Computed values

According to HSE06 on r²SCAN geometries, an O atom (neighbours Ga at 1.78 Å (which has 4 O), Zn at 1.93 Å (4 O), In at 2.21 Å (5 O); 4.03 Å from the defect) at an O vacancy holding one H (charge 0; as H on metal; the missing O was bonded to 1 In, 1 Ga and 2 Zn; nearest metals Ga at 1.8 Å, Zn at 2.1 Å, In at 2.4 Å, Zn at 2.6 Å and Ga at 2.6 Å) in amorphous InGaZnO4 quenched at 270 K/ps (remark: not checked against measurements; a learned potential made the glass; this form is never the stable one in HSE06) has an isotropic ¹⁷O hyperfine coupling of -25.3 MHz, a principal ¹⁷O hyperfine value (smallest in size) of -14.5 MHz, a principal ¹⁷O hyperfine value (middle in size) of -14.5 MHz and a principal ¹⁷O hyperfine value (largest in size) of -47.1 MHz.